Simulation summary

Compound  Space group  Case  experimental value  Theory  Calculated band gap [eV]
WMoSi2C4  P3m1  +1% uniaxial strain along [0001]  -  HISS  0.00
tetragonal Ti₃RuCN₃  P4mm  -  -  HISS  0.00
orthorhombic GaAl₂As₃  Imm2  at 2 gigapascals  -  B3PW91  2.47
trigonal TaZr₂S₆  P-3m1  same cell size and shape as TaZr₂Se₆  -  HISS+SOC  0.00
orthorhombic MgCd₄Te₅  Imm2  -  -  DFT-HSE06  1.83
Mo4ZnAlC2  P-6m2  -  -  DFT-r2SCAN  0.00
trigonal Ti₃TaSn₂  P-3m1  -  -  optPBE-vdW  0.00
hexagonal molybdenum mononitride  P6₃/mmc  biaxially strained by -2.4% in the (10-10) plane  unstrained MoN (hexagonal, ordered, P63mc): band gap = 0 eV (a metal, no gap)  optB88-vdW  0.00
Sr2CaRuS6  I4/m  -  -  DFT-HSE06  1.26
tetragonal ScPt₂Cd  I-4m2  -  -  DFT-HSE06  0.00
tetragonal Au₄Ag₂ZnCd  I4/mmm  -  -  SCAN+rVV10  0.00
InGa3Te2S2  P3m1  at 3 GPa  -  HSE06+D3(BJ)  0.62
Pd2AuZn3  P4/mmm  at 2.5 GPa  -  DFT-HSE06  0.00
theta-aluminium oxide  -  -  band gap = 7.4 eV (θ)  DFT-HSE06  6.57
monoclinic Mg₂Cd₂STe₃  Cm  biaxially strained by -3.6% in the (001) plane  -  DFT-HSE06  1.95
rhombohedral Nb₃C₂  R3m  same cell size and shape as Zr₃C₂  -  DFT-HSE06  0.00